Calculated properties

Task: estimate the rev-vdW-DF2 result for NO adsorbed on Rh(111) precovered with 2.5 Me-amd per nm² (1.57 nm² cell, Me-amd: N,N'-dimethylacetamidinate).
Answer: net adsorbate charge (Bader partitioning of the electron density) -0.61 e, change in surface work function after adsorption 0.14 eV and highest harmonic vibrational frequency of the adsorbate 1382 cm^-1

Task: estimate the r2SCAN on HSE06 geometries result for Al on B's site next to Be on B's site in h-BN (space group P63/mmc) (at the measured lattice, charge +1, spin 1, about C1 symmetry, nucleus: B with 3 N at 1.42 to 1.44 Å, 1.42 Å from the atom with the most spin).
Answer: boron-11 quadrupole coupling constant (QCC) 3.89 MHz and ∫(ρ↑ − ρ↓) dV over the atom's Voronoi cell -0.005 electrons